tetragonal perovskite lead titanate by r2SCAN, for one domain at 0 K → absolute value of the piezoelectric charge constant d33 along the c axis 105.5 pC/N
NbNi6Sb in P-6m2 by r²SCAN → total magnetic moment per atom 0.00 Bohr magnetons per atom
Tc2Pt in R-3m by anisotropic Eliashberg theory in PBEsol → superconducting transition temperature from anisotropic Eliashberg theory 0.4 K
Ca₂AgPI₂ in P6₃/mmc by r2SCAN+rVV10 → volume per atom 29.8 A^3/atom
Zr₂CN in P4/mmm by r²SCAN → total magnetic moment per atom 0.00 Bohr magnetons per atom
BaLaIn₂ in I4/mmm by r²SCAN → volume per atom 33.9 A^3/atom
K₃MgIrH₆ in R3̄m by r²SCAN → formation energy -0.29 eV per atom
Hf2CP in P63/mmc by phonons alone in r2SCAN, at 300 K → electron mean free path λ at 300 K (r2SCAN) 5.7 nm